Formula; Space group; Case; Functional; Result
β-silicon nitride; P6₃/m; uniaxial [0001] strain of +2.4%, laterally clamped; PBE; uniaxial stress, positive in tension 11.75 GPa
Hf4CN3; Pm-3m; at 7.5 GPa; PET-OMat-S (machine-learned potential); "longitudinal speed of sound in a polycrystal 6.035 km/s; transverse speed of sound in a polycrystal 3.485 km/s; elastic Debye temperature 509.6 K"
Ge₇Si₅; R3; -; r2SCAN; volume 21.6 Å³ per atom
C₃Si₂; R3m; under biaxial strain of +1% in the (0001) plane; MEAM (force field); "energy relative to the unstrained cell 2.690 meV/atom; mean in-plane stress, positive in tension 4.839 GPa"
PtNi₃Si₄; Pm; under an applied pressure of 2.5 GPa; PBE; "lattice constant a 5.254 Å; lattice constant b 3.420 Å; lattice constant c 5.719 Å; density 7.812 g/cm³; mean distance to the nearest neighbour 2.313 Å; shortest distance from Pt to its first shell of neighbours 2.380 Å"
Hf₄SSe₇; Cm; -; PBE+D3(BJ); "lattice constant a 24.98 Å; lattice constant b 3.706 Å; lattice constant c 6.404 Å; density 7.526 g/cm³; mean distance to the nearest neighbour 2.635 Å; β of the conventional cell 104.8 °"
Sr2TiSnO6; Fm-3m; -; LAK; theoretical band gap 3.58 eV
Al₂AsSb; P3m1; -; LDA; volume 25.6 Å³ per atom